Computed values

When the gas-phase dissociative ionization e⁻ + SeH(NEt2) → Se(NEt2)⁺ + H + 2 e⁻ is calculated with B2GP-PLYP-D3(BJ)//ωB97X-D3(BJ) (remark: not checked against measurements), the reaction threshold energy from thermochemistry at 0 K is 10.01 eV.
When an O atom (bonded to 1 Ga and 2 Zn; 2.52 Å from the defect) at interstitial H (charge -1; as a hydroxyl; nearest metals Ga at 2.3 Å, Zn at 2.3 Å, Zn at 2.6 Å, Zn at 2.7 Å and Zn at 2.8 Å) in amorphous mixed oxide of indium, gallium and zinc in the atomic proportions 1:3:6 is calculated with HSE06 on r²SCAN geometries (remark: such values missed their lab check; a learned potential made the glass; metals trap two of the electrons, and in HSE06 such forms are almost never as stable as charge +1), the ¹⁷O quadrupole coupling C_Q (eQV_zz/h) is 4.64 MHz.